Formula; Space group; Case; Theory; Result
Cs2AgSbCl6 double perovskite; -; (001) plane strained biaxially by +1.5%; PBEsol; calculated band gap 1.02 eV
NaInCl4; #166; -; PBEsol; average volume per atom 23.6 Å³/atom
Be12Ti; I4/mmm; -; TPSS; mean density of states in a window of roughly ±0.4 eV centred on E_F 0.218 states/eV per atom
Cd2NiTa2O8; #15; -; PBE+U; net magnetic moment μ 0.15 μB per atom